Simulation summary

1. ligand exchange [Zn(H2O)6]²⁺ + C6H4O2²⁻ ⇄ [Zn(C6H4O2)(H2O)4]⁰ + 2 H2O in aqueous medium, ligand, in any protonation state: catecholate: DLPNO-CCSD(T)/CBS//B3LYP-D4 plus ωB97M-V/SMD solvation with no outer waters (remark: the same calculation in ωB97M-V/SMD missed its lab check; the method's mean absolute error on like measurements is 9.5 log units) common logarithm of the equilibrium binding constant at 25 °C 24.8